Formula; Symmetry; Theory; Calculated largest eigenvalue gap in the neighborhood of the Fermi level [eV]; Calculated energy separation between the highest filled and lowest empty states [eV]
rhombohedral Cd2InSbO6; #146; M11; 8.336; 8.336